DFT results

With LDA, we obtain for triclinic Zr₂SO₃I₄ in P1 (remark: doubtful: it includes the strain energy of another functional's geometry) an E_mix (ref. ZrS₂I₂ and ZrO₂I₂, both P-1) of -30.77 meV/atom.